First-principles data

Calculations on Ni<sub>2</sub>SnO<sub>4</sub> (Fd-3m) (lattice parameters set to Ni<sub>2</sub>GeO<sub>4</sub> values) with SevenNet-l3i5 (machine-learned potential) (remark: without LO-TO splitting) yield a maximum zone-center phonon frequency (no LO-TO splitting) of 786 cm-1.
With GGA-PBEsol, we obtain for A15 Cr<sub>3</sub>Pt (under 1.5 GPa) (remark: without LO-TO splitting) a maximum zone-center phonon frequency (no LO-TO splitting) of 260 cm-1.
With GGA-PBEsol, we obtain for Zr4TiMoN6 (P3m1) (remark: without LO-TO splitting) a maximum zone-center phonon frequency (no LO-TO splitting) of 549 cm-1.
With PBEsol+D3(BJ), we obtain for CaCu<sub>2</sub>GeS<sub>4</sub> (I222) a directionally averaged hole effective mass (harmonic mean) of 0.831 m₀.
With r²SCAN+D3(BJ), we obtain for Hf<sub>2</sub>TiSe<sub>3</sub>Te<sub>3</sub> (P3m1) (uniaxial strain ∥ [11-20]: +4.5%, transverse dimensions constant) (remark: without LO-TO splitting) a maximum zone-center phonon frequency (no LO-TO splitting) of 256 cm-1.
With rVV10, we obtain for VPtGe (P2<sub>1</sub>/m) (+4.5% isotropic strain within the (100) plane) a mean density of states in a window of roughly ±0.2 eV centred on E<sub>F</sub> of 0.647 states/eV per atom.
With r²SCAN, we obtain for LaPtAs (Cmcm) an atomic volume of 22.6 Å3/atom.
With GGA-PBEsol, we obtain for Bi<sub>4</sub>As<sub>2</sub>Se<sub>3</sub>S (Cm) an atomic volume of 26.3 Å3/atom.